Simulation summary

| Formula | Space group | System | Theory | Density of states within about 0.4 eV of the Fermi energy [states/eV per atom] |
|---|---|---|---|---|
| MgAl3B8 | Pmmm | V_Al^0 defect (site 1 of 2), 48-atom supercell | r2SCAN | 0.099 |
| Sr2AsH | P4/mmm | neutral Sr vacancy, 32-atom cell | PBEsol | 0.192 |